Calculated properties

compound; system; theory; remark; Si–H distance (attacked atom to leaving atom) [Å]; Si···N separation of the attacked centre and the guest molecule's N [Å]; N(molecule)–H(transferred) distance [Å]; interatomic distance from the departing H to the transferring H [Å]
amorphous hydrogenated silicon-rich nitride (SiN:H) with 13 atomic percent hydrogen (simulation cell Si52N56H16); reaction Si-H + NH3 → Si-NH2 + H2 of one molecule with one Si-H bond, at one 1.48 Å bond picked as typical, with the attacked Si bonded to H at 1.48, N at 1.75, N at 1.77 and Si at 2.41 Å, and the leaving H to 1 Si, with the molecule beside it, before it reacts; r²SCAN+rVV10; "the glass is a bond-switching model; other bonds change too"; 1.49; 3.76; 1.02; 3.71